Computed values

crystal & symmetry & method & result \\
\hline
monoclinic C$_{16}$H$_{17}$NO$_4$ & P2$_1$, monoclinic & r2SCAN+rVV10 & energy above the convex hull 190 meV/atom; E$_{coh}$ 4.96 eV atom⁻¹; mass density 1.40 g/cm³ \\
cubic K$_6$SrBr$_8$ & Fm$\bar{3}$m, cubic & r2SCAN+rVV10 & mean K Bader volume 22.1 Å³; mean Sr Bader volume 19.3 Å³; mean Br Bader volume 46.6 Å³ \\
tetragonal LaIrZnGe$_2$ & I$\bar{4}$m2, tetragonal & r²SCAN & volume-normalized absorption cross section of a small nanosphere in water (400–700 nm) 16 μm²/μm³; volume-normalized absorption cross section of a small nanosphere in water (700–1350 nm) 5.4 μm²/μm³ \\
MgCo2P & Pnma & r²SCAN & DOS(E$_F$) 0.34 per eV per atom \\